Computed values

compound, case, theory, remark, result
the reaction Al(acac)I* → AlI* + acac* on Al/Cu-terminated θ-CuAl2(101), acac: acetylacetonate, r2SCAN+rVV10//rev-vdW-DF2, the same calculation in rev-vdW-DF2 missed its lab check, activation energy from the adsorbed reactant 1.27 eV
splitting of surface-bound Nb(CH3)3Cl2 into adsorbed Nb(CH3)3Cl and one chlorine adatom on the silicon-terminated (10-12) face of NbSi2 precovered with 5.2 iodine atoms per square nanometer, periodic surface cell of 1.53 square nanometres, RPBE//rev-vdW-DF2, "the surface itself rearranges; the layer rearranges into a higher form than its reference, and a lower one may exist; the reactant is unbound in this method, so this means little", activation energy from the adsorbed reactant 3.73 eV
reaction CuCl* → Cu* + Cl* on Al/Cu-terminated η2-CuAl(001) (axes b < c < a), -, r2SCAN+rVV10//rev-vdW-DF2, the same calculation in rev-vdW-DF2 missed its lab check, activation energy from the adsorbed reactant 0.60 eV; ETS − E(gas-phase reactant) -3.27 eV
reaction MoCp2Cl2* → Mo(cyclo[CCHCHCHCH])CpCl2* + H* on Mo(110) precovered with 11.4 H per nm², periodic surface cell of 1.75 square nanometres, rev-vdW-DF2, this method missed its lab check on clean surfaces' barriers; an adsorbed state may be short-lived, activation energy from the adsorbed reactant 1.01 eV
bond-breaking step Mo(C6H6)2* → Mo(C6H6)* + C6H6* on the Mo/Si-terminated (110) slab of tetragonal MoSi2, -, optB88-vdW//rev-vdW-DF2, the same calculation in rev-vdW-DF2 missed its lab check; DFT didn't follow the whole path, activation energy from the adsorbed reactant 1.30 eV; ETS − E(gas-phase reactant) 0.31 eV
decomposition of SiBr2Cl* into SiBrCl* and Br* over Si/Ti-terminated TiSi2(131) in the C54 phase (lattice constants ordered a < b < c), -, rev-vdW-DF2, this method missed its lab check; the saddle is mainly another motion than the bond's breaking; further bonds break past the saddle, activation energy from the adsorbed reactant 0.50 eV
the reaction Ru(EtCp)(dmpd)* → Ru(CH3C(CH)CHC(CH2)CH3)(EtCp)* + H* on Ru(10-15) precovered with 5.9 NH per nm², "1.69 nm² cell, dmpd: 2,4-dimethylpentadienyl", r2SCAN+rVV10//rev-vdW-DF2, "the same calculation in rev-vdW-DF2 missed its lab check on clean surfaces' barriers; the layer rearranges into a higher form than its reference, and a lower one may exist; the search may have missed a lower arrangement of the layer", "activation energy from the adsorbed reactant 0.20 eV; ETS − E(gas-phase reactant) -2.18 eV; coverage-induced shift of the transition-state energy from its clean-surface value, both relative to the gas phase 2.16 eV"
breakdown of CCHCHC already adsorbed on Al-terminated Ni2Al3(10-11) into CHCHC* and adsorbed C, -, r2SCAN+rVV10//rev-vdW-DF2, the same calculation in rev-vdW-DF2 missed its lab check, activation energy from the adsorbed reactant 1.59 eV